HSE06@PBE predicts that a neutral niobium vacancy in potassium niobate (Amm2) (30-atom supercell) (remark: doubtful) has a theoretical maximum gap around the Fermi energy of 2.770 eV.